WVO4 [Cmmm], -2% biaxial strain in the (001) plane / DFT (LDA) / unit-cell edge length a: 6.451 Å / lattice constant b: 6.586 Å / unit-cell parameter c: 2.757 Å / density ρ: 8.471 g/cm3 / mean nearest-neighbour (NN) spacing: 1.890 Å / smallest first-neighbour distance of vanadium: 1.873 Å
LaSi2NbO8 [I-4m2] / MACE-MPA-0 (machine-learned potential) / softest optical mode frequency at q = 0 (negative if unstable): 103.2 1/cm